* bare Cu(100), surface Cu atom (bonded to 8 Cu, and to Cl and Zr of the adsorbate; 0.1 Å above the adsorbate-free surface's top heavy atom; one of 4 alike) beside intact adsorbed ZrCl4, coverage 0.99 per nm²: PBEsol ΔSCF on r2SCAN+rVV10 geometries (remark: its lab check passed, but had no case like this) Cu 2p3/2 binding energy (referenced to the Fermi level, calibrated to one measured line) 932.51 eV, Cu 2p3/2 core-level shift with respect to the substrate line -0.30 eV